crystal  case  theory  remark  result
surface reaction CH3CHI_ads → CH2CHI_ads + H_ads on single-crystal Pt(111)  -  harmonic transition-state theory on r2SCAN+rVV10//rev-vdW-DF2  the same calculation in rev-vdW-DF2 missed its lab check on barriers  200 °C forward rate constant, log10(k/s⁻¹) 3.8; 300 °C forward rate constant, log10(k/s⁻¹) 5.4; 400 °C forward rate constant, log10(k/s⁻¹) 6.5; lg(k_rev/s⁻¹) at 300 °C, site-normalised, unit coverages 3.5
splitting of surface-bound SiCl into adsorbed chlorine and silicon atoms on Rh(100)  -  harmonic transition-state theory on optB88-vdW//rev-vdW-DF2  the same calculation in rev-vdW-DF2 missed its lab check on barriers  200 °C forward rate constant, log10(k/s⁻¹) 4.5; 300 °C forward rate constant, log10(k/s⁻¹) 5.9; 400 °C forward rate constant, log10(k/s⁻¹) 6.8; lg(k_rev/s⁻¹) at 300 °C, site-normalised, unit coverages 4.5
reaction MoH2Cp2* → MoHCp2* + H* on Si-terminated tetragonal MoSi2(112) precovered with 3.6 N(CH3)2 per nm²  1.65 nm² cell  harmonic transition-state theory on RPBE//rev-vdW-DF2  may be too fast, as any rise to the separated fragments isn't counted; the reactant is unbound in this method, so this means little  200 °C forward rate constant, log10(k/s⁻¹) 1.8; 300 °C forward rate constant, log10(k/s⁻¹) 3.8; 400 °C forward rate constant, log10(k/s⁻¹) 5.1
I elimination from adsorbed SiH2I2 to adsorbed SiH2I on Si-terminated IrSi(011) (lattice axes b < a < c) carrying 8.9 Cl/nm²  1.57 nm² cell  harmonic transition-state theory on r2SCAN+rVV10//rev-vdW-DF2  the same calculation in rev-vdW-DF2 missed its lab check on clean surfaces' barriers; it may split as it lands; DFT didn't follow the whole path  200 °C forward rate constant, log10(k/s⁻¹) 5.9; 300 °C forward rate constant, log10(k/s⁻¹) 6.9; 400 °C forward rate constant, log10(k/s⁻¹) 7.6
dissociation of adsorbed Al(CH3CH(CH2)CH3)2Cl into adsorbed Al(CH3CH(CH2)CH3)2 and adsorbed Cl on Al/Cu-terminated η2-CuAl(001), indexed with b < c < a  -  harmonic transition-state theory on RPBE//rev-vdW-DF2  -  200 °C forward rate constant, log10(k/s⁻¹) 9.0; 300 °C forward rate constant, log10(k/s⁻¹) 9.7; 400 °C forward rate constant, log10(k/s⁻¹) 10.3; lg(k_rev/s⁻¹) at 300 °C, site-normalised, unit coverages 9.8; log10 γ at 300 °C, γ = reaction probability per gas-surface collision -6.4
cleavage of SiH2Cl2* into SiHCl2* and H* on CsCl-structured RuSi(110) with Ru/Si termination and 12.3 preadsorbed O per nm²  0.97 nm² cell  harmonic transition-state theory on r2SCAN+rVV10//rev-vdW-DF2  the same calculation in rev-vdW-DF2 missed its lab check on clean surfaces' barriers; the surface itself rearranges; it may split as it lands; the layer has a lower arrangement that the search missed; the search may have missed a lower arrangement of the layer; may include a further rebuilding of the surface; no saddle, and the path may rise further  200 °C forward rate constant, log10(k/s⁻¹) 9.7; 300 °C forward rate constant, log10(k/s⁻¹) 10.0; 400 °C forward rate constant, log10(k/s⁻¹) 10.3
Si3H8(ads) → SiH3SiH2SiH2(ads) + H(ads) on NbSi2(10-12) (Si termination, F precoverage 16.3 nm⁻²)  1.53 nm² cell  harmonic transition-state theory on RPBE//rev-vdW-DF2  the surface itself rearranges; the layer rearranges into a lower form than its reference; it may split as it lands; the layer has a lower arrangement that the search missed; the barrier may be far too high, as the path may not begin at the reactant's lowest pose; counts from the reactant's rearranged layer; the top may be too high, as its layer is in a higher form than the reactant's; may include a further rebuilding of the surface; the reactant is unbound in this method, so this means little  200 °C forward rate constant, log10(k/s⁻¹) -14.3; 300 °C forward rate constant, log10(k/s⁻¹) -9.6; 400 °C forward rate constant, log10(k/s⁻¹) -6.2
decomposition of *Mo(C6H6)2 to *Mo(C6H6) and *C6H6 on NH-modified Mo(110) (NH coverage 9.1 nm⁻²)  1.75 nm² cell  harmonic transition-state theory on r2SCAN+rVV10//rev-vdW-DF2  the same calculation in rev-vdW-DF2 missed its lab check on clean surfaces' barriers; the layer rearranges into a higher form than its reference, and a lower one may exist; the layer has a lower arrangement that the search missed; the barrier may be too high, as the path starts above the reactants' lowest state; the saddle has no imaginary mode on a rigid slab; DFT didn't follow the whole path; may be too fast, as any rise to the separated fragments isn't counted  200 °C forward rate constant, log10(k/s⁻¹) -0.5; 300 °C forward rate constant, log10(k/s⁻¹) 1.7; 400 °C forward rate constant, log10(k/s⁻¹) 3.3
Al(CH3CH(CH2)CH3)(CH2CHCH2)* decomposition to Al(CH3CH(CH2)CH3)* and CH2CHCH2* on aluminum-terminated NiAl(100)  -  harmonic transition-state theory on rev-vdW-DF2  this method missed its lab check on barriers  200 °C forward rate constant, log10(k/s⁻¹) 7.7; 300 °C forward rate constant, log10(k/s⁻¹) 8.7; 400 °C forward rate constant, log10(k/s⁻¹) 9.4; lg(k_rev/s⁻¹) at 300 °C, site-normalised, unit coverages 1.8
Ru(C2H5)F4* dissociation to Ru(C2H4)F4* + H* on the RuAl(110) surface exposing both Al and Ru  -  harmonic transition-state theory on r2SCAN+rVV10//rev-vdW-DF2  the same calculation in rev-vdW-DF2 missed its lab check on barriers; the slab's lower magnetic state isn't used  200 °C forward rate constant, log10(k/s⁻¹) 2.0; 300 °C forward rate constant, log10(k/s⁻¹) 3.8; 400 °C forward rate constant, log10(k/s⁻¹) 5.1; lg(k_rev/s⁻¹) at 300 °C, site-normalised, unit coverages -0.7
dissociation of adsorbed SiH2F into adsorbed SiH2 and F on Ni/Si-terminated NiSi(010) (b < a < c setting)  -  harmonic transition-state theory on optB88-vdW//rev-vdW-DF2  the same calculation in rev-vdW-DF2 missed its lab check on barriers; a bond is so stretched that an adsorbate may be little more than its pieces  200 °C forward rate constant, log10(k/s⁻¹) 9.7; 300 °C forward rate constant, log10(k/s⁻¹) 10.2; 400 °C forward rate constant, log10(k/s⁻¹) 10.6
the reaction Al(hfac)I* → AlI* + hfac* on Al/Cu-terminated θ-CuAl2(101)  hfac: hexafluoroacetylacetonate  harmonic transition-state theory on RPBE//rev-vdW-DF2  the surface itself rearranges  200 °C forward rate constant, log10(k/s⁻¹) 0.3; 300 °C forward rate constant, log10(k/s⁻¹) 2.7; 400 °C forward rate constant, log10(k/s⁻¹) 4.3; lg(k_rev/s⁻¹) at 300 °C, site-normalised, unit coverages 10.5